gaseous tin tetrafluoride (SnF4), F atom (bonded to Sn; one of 4 alike), isolated molecule by RPBE ΔSCF on r²SCAN+rVV10 geometries → F 1s BE (vs. E_vac, one-point calibration to experiment) 692.71 eV, F 1s core-level shift with respect to H-bound F in gaseous HF -1.60 eV
TaN (space group P-6m2), WC-type structure, in biaxial tension in (0001), equal strains in the plane, free along its normal by DFT (r2SCAN) → in-plane Cauchy stress (σ_1 + σ_2)/2 under 0.8% biaxial strain 6.50 GPa, in-plane Cauchy stress (σ_1 + σ_2)/2 under 2% biaxial strain 15.5 GPa, in-plane Cauchy stress (σ_1 + σ_2)/2 under 4% biaxial strain 28.5 GPa, in-plane Cauchy stress (σ_1 + σ_2)/2 under 6% biaxial strain 39.2 GPa, in-plane Cauchy stress (σ_1 + σ_2)/2 under 8% biaxial strain 47.9 GPa, in-plane Cauchy stress (σ_1 + σ_2)/2 under 10% biaxial strain 54.8 GPa
gas-phase dissociation VCl3(NHMe)⁻ → VCl3 + NHMe⁻ by ωB97M-V//ωB97X-D3(BJ) (remark: not checked against measurements) → ΔE_diss(0 K) 5.47 eV
Ni₂Si (dinickel silicide) (space group No. 62), Ni_Si defect by LAK + defect scattering theory (remark: not checked against measurements) → direction-averaged residual resistivity per atomic percent in the dilute limit 19.3 μΩ cm per at.%